{"formula": "Si(111), with one H on each top Si atom", "case": "etch step (*Si)3SiH + H2O(g) → (*Si)2SiH(OH) + *SiH (H2O breaking the Si-Si back bond), 1.15 nm² cell", "xc": "transition-state theory on ωB97M-V//r2SCAN+rVV10", "remark": "r2SCAN+rVV10 missed its lab check on barriers", "log10 of the gas-surface reaction rate per open site in s⁻¹ at 1 Torr and 25 °C, gas phase as the initial state": -27.0, "log10 of the gas-surface reaction rate per open site in s⁻¹ at 1 Torr and 250 °C, gas phase as the initial state": -14.4, "log10 of the gas-surface reaction rate per open site in s⁻¹ at 1 Torr and 600 °C, gas phase as the initial state": -7.5, "log10 of the rate constant (s⁻¹) from the adsorbed state at 25 °C": -20.3}
{"formula": "α-cristobalite SiO2(101) surface with a single-silanol density of 4.9 nm⁻²", "case": "reaction O-Hf(C5H5)(OH)2* + H2O → O-Hf(OH)3* + CpH (co-reactant's ligand exchange; following O-H* + HfCp(NMe2)3 → O-Hf(C5H5)(NMe2)2* + HNMe2 and then O-Hf(C5H5)(NMe2)2* + H2O → O-Hf(C5H5)(NMe2)(OH)* + HNMe2 and then O-Hf(C5H5)(NMe2)(OH)* + H2O → O-Hf(C5H5)(OH)2* + HNMe2; the grafted Hf is bonded to one O of the surface), 1.63 nm² simulation cell", "xc": "transition-state theory on HSE06-D3(BJ)//r2SCAN+rVV10", "remark": "r2SCAN+rVV10 missed its lab check on barriers; a higher saddle may lie on the way", "common logarithm of the barrier-crossing frequency per free site, in s⁻¹, from the gas at 1 Torr and 100 °C": -5.7, "common logarithm of the barrier-crossing frequency per free site, in s⁻¹, from the gas at 1 Torr and 200 °C": -4.0, "common logarithm of the barrier-crossing frequency per free site, in s⁻¹, from the gas at 1 Torr and 300 °C": -2.9, "common logarithm of the barrier-crossing frequency per free site, in s⁻¹, from the gas at 1 Torr and 400 °C": -2.1, "log10 of the rate constant in s⁻¹ from the adsorbed state at 100 °C": -3.9, "log10 of the rate constant in s⁻¹ from the adsorbed state at 200 °C": -0.4}
{"formula": "biaxially strained (−1.5%) clean Ge(001)-(2×1)", "case": "reaction Ge2H6(g) → GeH3* + GeH3* (dissociative adsorption; the two halves go to facing atoms of two dimer rows) at whichever two nearby dimer atoms give the lowest path (bare Ge and bare Ge), 2.48 nm² simulation cell", "xc": "transition-state theory on RPBE//r2SCAN+rVV10", "remark": "r2SCAN+rVV10 missed its lab check on barriers; a lower path may exist", "common logarithm of the barrier-crossing frequency per free site, in s⁻¹, from the gas at 1 Torr and 300 °C": -8.0, "common logarithm of the barrier-crossing frequency per free site, in s⁻¹, from the gas at 1 Torr and 400 °C": -6.6, "common logarithm of the barrier-crossing frequency per free site, in s⁻¹, from the gas at 1 Torr and 500 °C": -5.5}
{"formula": "H/Si(001)-(2×1), H-covered everywhere but the reaction site", "case": "reaction AsH3(g) → AsH2* + H* (dissociative adsorption; AsH2 goes to the Si atom and H to the Ge atom) at the two atoms of one dimer (bare Si and bare Ge), 2.36 nm² simulation cell", "xc": "transition-state theory on rev-vdW-DF2//r2SCAN+rVV10", "remark": "r2SCAN+rVV10 missed its lab check on barriers", "common logarithm of the barrier-crossing frequency per free site, in s⁻¹, from the gas at 1 Torr and 400 °C": 3.4, "common logarithm of the barrier-crossing frequency per free site, in s⁻¹, from the gas at 1 Torr and 600 °C": 3.2, "common logarithm of the barrier-crossing frequency per free site, in s⁻¹, from the gas at 1 Torr and 800 °C": 3.1, "common logarithm of the barrier-crossing frequency per free site, in s⁻¹, from the gas at 1 Torr and 1000 °C": 3.1, "log10 of the rate constant in s⁻¹ from the adsorbed state at 400 °C": 8.7, "log10 of the rate constant in s⁻¹ from the adsorbed state at 600 °C": 9.6}